HfO₂ in Pca2₁, magnesium–fluorine defect pair (Mg_Hf–F_O), charge 0, spin 1/2, on the O site with 3 Hf at a mean 2.10 Å, about C1 symmetry, nucleus: Hf with 7 O at 2.02 to 2.27 Å, 2.27 Å from the atom with the most spin by r2SCAN on HSE06 geometries (remark: this charge is never the stable one; the electron may be partly the host's own; the isotropic part lacks core polarization) -> isotropic hyperfine coupling constant of ¹⁷⁷Hf -14.5 MHz, axial part (A∥ − A_iso)/2 of the ¹⁷⁷Hf hyperfine tensor -0.46 MHz